Calculated properties

NiZnAl4 (space group I41/amd), (110) surface, 6.1 Å film by PBEsol => electron work function 4.56 eV
Pd₃Eu, (111)-oriented film, roughly 7 Å in thickness, outermost Eu sites occupied by Sc by HSE03 => electron work function 4.46 eV
AuPd₈Fe₂, (001)-oriented film, ca. 12 Å thick, in the ordered crystal's own setting, outermost Pd sites occupied by Cu by HSE12s => electron work function 4.35 eV
Hf₃Se₂, neutral Hf monovacancy (10-fold site) in a sheet, 20 atoms per supercell by PBEsol => electron work function 4.28 eV
Fe2AlSi (space group P4/mmm), (110) surface, 7.9 Å film by MGGAC => electron work function 4.73 eV
Hf₄C₂AsTe (112̄0) surface (space group P6̄m2, no. 187), 3.4 Å slab by HSE12s => electron work function 4.22 eV
Zn₂AgY₃ (1 0 1) surface (space group P4/mmm, no. 123), 10.1 Å slab by HISS => electron work function 3.36 eV
CaPdAlSi2 (space group I-4m2), (100) surface, 4.1 Å film by HSE06 => electron work function 3.88 eV
BiGaPt₂Zr₂ (1 1 0) surface (space group I4̄2d, no. 122), 6.7 Å slab by r2SCAN+rVV10 => electron work function 4.09 eV
MnNi5 (space group Cmmm), (100) surface, 5.2 Å film by vdW-DF-cx => electron work function 4.68 eV
MgAg2Cu (space group I-4m2), (100) surface, 3.9 Å film by v2-sregTM (remark: doubtful) => electron work function 4.04 eV
GaCo₂Ge₂ (0001) surface (space group P3̄m1, no. 164), 9.4 Å slab by WC => electron work function 4.67 eV
Sn₄Au₅Cu, (110)-oriented film, roughly 12 Å in thickness, outermost Sn sites occupied by In by HSE06 => electron work function 4.32 eV
Nb₃AsP₂ (0 1 0) surface (space group Fdd2, no. 43), 14.3 Å slab by PBEsol => electron work function 4.06 eV
NiMgN (1 1 0) surface (space group P4/mmm, no. 123), 6.6 Å slab by PBEsol => electron work function 4.10 eV
MnPd3Al4 (space group P4/mmm), (110) surface, 4.2 Å film by PBEsol => electron work function 4.77 eV
In₄Co₂Sc₅ (1 0 0) surface (space group Pbam, no. 55), 11.2 Å slab by PBEsol => electron work function 3.62 eV
RhTeS₂ (112̄0) surface (space group R3̄m, no. 166), 3.5 Å slab by GAM => electron work function 4.98 eV
Au₄ZrSc₅ (1 1 0) surface (space group P4/mmm, no. 123), 9.3 Å slab by mBEEF => electron work function 3.61 eV
CaZnSn (space group F-43m), (110) surface, 9.3 Å film by r2SCAN+D3(BJ)-ATM => electron work function 3.64 eV
IrLa₂, (101̄0)-oriented film, film thickness ~11 Å by PBEsol => electron work function 2.58 eV
AlAu₂Ti (1 1 0) surface (space group P4/mmm, no. 123), 4.3 Å slab by MS0 => electron work function 4.46 eV
AlGa₂N₂As (1 0 0) surface (space group Imm2, no. 44), 6.8 Å slab by PBEsol => electron work function 3.99 eV
AgPdLaMg (112̄0) surface (space group R3m, no. 160), 7.0 Å slab by r2SCAN+rVV10 => electron work function 3.51 eV